Calculated properties

Calculations on ScMo2Al4 in I4/mmm with rVV10 yield a density of states within about 0.4 eV of the Fermi energy of 0.499 states/eV per atom.

Calculations on monoclinic Zn3HgBe2Te6 in Cm, no. 8 with DD-RSH-CAM yield a calculated largest Eg near the Fermi energy of 2.230 eV and a calculated ε(lowest unoccupied) − ε(highest occupied) of 2.230 eV.

With DFT (r2SCAN), we obtain for hexagonal Zn5Au in P-62m, no. 189 an E_form of -0.12 eV/atom.

Calculations on a (100) slab of tetragonal ordered CdSe0.8Te0.2 in I-4, no. 82 (film thickness 4.9 Å) with hybrid DFT (HSE06) yield an EA of 3.84 eV.

With DFT (r2SCAN), we obtain for a B dopant on a Si site (site 4 of 4) in triclinic PtSi4P4 in P1, no. 1 (1/16 substitution) a substitution energy E_sub of 0.56 eV.

Calculations on trigonal GaBiTeO6 in P312, no. 149 with SevenNet-l3i5 (machine-learned potential) yield an E_form of -1.36 eV/atom.

With hybrid DFT (HSE06), we obtain for a (100) slab of monoclinic BiPbO2F in P2_1/m, no. 11 (film thickness 12.3 Å) a calculated energy band gap of 3.75 eV.

With r²SCAN+D3(BJ), we obtain for neutral antisite Te on the Se sublattice (site 2 of 2) in a sheet of ReSeTe (36-atom simulation cell) (remark: doubtful) an EA of 3.86 eV.

Calculations on a (100) slab of monoclinic NiW2P3 in C2/m, no. 12 (film thickness 18.2 Å) with hybrid DFT (HSE06) (remark: doubtful: it includes the strain energy of another functional's geometry) yield a surface energy of 2.17 J m⁻².

Calculations on orthorhombic Mo6W3NbTa2 in Immm, no. 71 with hybrid DFT (HSE06) yield a density of states within about 0.4 eV of the Fermi energy of 0.392 states/eV per atom.

With hybrid DFT (HSE06), we obtain for Sb substituting for Nb in Ta4NbCN4 in P3m1 (1 in 4) a density of states within about 0.4 eV of the Fermi energy of 0.224 states/eV per atom.

Experimentally, PbTe (Fm-3m) has an electron affinity of 4.6 eV. Calculations on a (11-20) slab of hexagonal lead telluride in P6_3/mmc, no. 194 (film thickness 9.0 Å) with DFT (PBEsol) yield an EA of 3.92 eV.

Calculations on a Pt dopant on a Pd site (site 1 of 4) in trigonal Al9Pd13 in P-3m1, no. 164 (1/26 substitution) with DFT (r2SCAN) yield a density of states within about 0.4 eV of the Fermi energy of 0.297 states/eV per atom.

Calculations on Mg substituting for Ge in Y5Ge3 in P63/mcm (1 in 12) with r²SCAN+D3(BJ)-ATM yield a density of states within about 0.4 eV of the Fermi energy of 0.621 states/eV per atom.

Calculations on Cr substituting for In (11-fold site) in Ni2In3 in P-3m1 (1 in 18) with DFT (r2SCAN) yield a substitution energy E_sub of 0.98 eV.

With DFT (PBEsol), we obtain for a (10-10) slab of trigonal RhKTe2 in P-3m1, no. 164 (film thickness 14.1 Å) an EA of 3.73 eV.

Calculations on cubic PbF3 in Fm-3m, no. 225 with DFT (PBEsol) yield an E_form of -2.09 eV/atom.

Calculations on a (110) slab of tetragonal Mo5W4 in I4/mmm, no. 139 (film thickness 20.0 Å) with vdW-DF-C09 (remark: doubtful) yield a density of states within about 0.2 eV of the Fermi energy of 0.629 states/eV per atom.

With rev-vdW-DF2, we obtain for AlSCl in P3m1 a cell volume per atom of 23.2 Å³/atom.

Calculations on a Sb dopant on a Sn site in tetragonal SnZn2Se4 in I-42m, no. 121 (1/5 substitution) with DFT (r2SCAN) yield a total magnetic moment per cell of 1 Bohr magnetons and a highest spin moment of any atom of 0.142 Bohr magnetons.

With r²SCAN+SOC, we obtain for neutral antisite Au on the In sublattice (next to 4 Au, 3 In and 3 Sn) in trigonal Sn3In3Au3Pd in P3m1, no. 156 (30-atom simulation cell) a density of states within about 0.4 eV of the Fermi energy of 0.321 states/eV per atom.

With DFT (LDA), we obtain for a neutral As self-interstitial in monoclinic GaIn2As3 in P2_1, no. 4 (24-atom simulation cell) (remark: doubtful) a total magnetic moment per cell of 0.000 Bohr magnetons and a highest spin moment of any atom of 0.000 Bohr magnetons.

Calculations on Ruddlesden–Popper Cr3Sr4O10 with optPBE-vdW (remark: not the ground state) yield a density of states within about 0.4 eV of the Fermi energy of 0.464 states/eV per atom, a spin polarization around the Fermi energy of 90.95 % and a highest spin moment of any atom of 1.861 Bohr magnetons.

With DFT (PBEsol), we obtain for Ni3PdCu in Cmcm a K0 of 207 GPa.